Computed values

When a 5-layer stack of InSe in AbbA CaaC BccB CaaC AbbA stacking (sites lettered from the bottom, anions in capitals) is calculated with rev-vdW-DF2 (remark: not checked against measurements; sensitive to the choice of valence shells), the interplanar spacing across the van der Waals gap between layers 1 and 2 from the bottom is 3.012 angstrom, the interplanar spacing across the van der Waals gap between layers 2 and 3 from the bottom is 3.008 angstrom, the interplanar spacing across the van der Waals gap between layers 3 and 4 from the bottom is 3.008 angstrom and the interplanar spacing across the van der Waals gap between layers 4 and 5 from the bottom is 3.012 angstrom.